Computed values

ZnPdLa2O6 [R-3], neutral lanthanum vacancy (VLa), 30-site supercell by DFT-HSE06 -> mean outward displacement of first-shell atoms from the defect site 0.125 Å, maximum atomic displacement in the host lattice 0.186 Å
Al4Ga3P2As5 [I-4m2], neutral antisite phosphorus on the gallium sublattice (PGa) (next to 2 As and 2 P), 28-site supercell by HLE17 -> calculated largest eigenvalue gap in the neighborhood of the Fermi level 0.557 eV, calculated E_LUMO − E_HOMO 0.000 eV
FeCaO2Cl [C2/m] by DFT-HSE06 (remark: not the ground state) -> calculated largest eigenvalue gap in the neighborhood of the Fermi level 2.837 eV, calculated E_LUMO − E_HOMO 2.837 eV, largest atomic spin magnetic moment 4.176 μB
WNbS2Se2 [C2/m], 2D slab, 2 ML by r²SCAN+D3(BJ) -> electronic DOS in a window of about ±0.2 eV centered on the Fermi energy 0.464 states/eV per atom
Ti2Hf5C7 [P-1], sodium substitutional on hafnium (NaHf) (site 3 of 3), substitution level 1/10 by DFT-PBEsol -> substitution energy 7.26 eV
Si4C3Ge [Pm], neutral antisite silicon on the germanium sublattice (SiGe), 32-atom simulation cell, with respect to the elemental phases by optB88-vdW (remark: doubtful: it includes the strain energy of another functional's geometry) -> defect formation enthalpy ΔHf -0.57 eV
Al2In4P5As [Pmm2], lead substitutional on aluminum (PbAl) (site 1 of 2), substitution level 1/4 by HLE17 (remark: doubtful: the moment doesn't fit the electron count, so bands are partly filled on this k-mesh) -> total spin moment ms of the cell 0.750 μB, largest atomic spin magnetic moment 0.099 μB
Mg2CdZn5O8 [Pm] by DFT-r2SCAN -> average bond length from Mg to its 4 closest atoms 1.975 Å, average bond length from Cd to its 4 closest atoms 2.164 Å
Y2Ga2Se [R-3m], (11-20) surface, 8.2 Å film by DFT-PBEsol -> surface energy per unit area 1.30 J m⁻²
AlInZr6 [Pm-3], neutral antisite aluminum on the indium sublattice (AlIn), 32-site supercell by DFT-r2SCAN -> electronic DOS in a window of about ±0.4 eV centered on the Fermi energy 1.078 states/eV per atom
SnInAu2, slab model of the (11-20) surface, around 8 Å in thickness, indices relative to the ordered structure's axes, outermost In exchanged for Bi by DFT-PBEsol -> mean nearest-neighbour distance 2.757 Å, separation of the outermost nuclei along the surface normal 5.713 Å, nearest-neighbour distance from a substitution site to the rest of the slab 2.831 Å
SnNbTi2 [P42/mmc], zirconium substitutional on niobium (ZrNb), substitution level 1/8 by DFT-r2SCAN -> electronic DOS in a window of about ±0.4 eV centered on the Fermi energy 1.308 states/eV per atom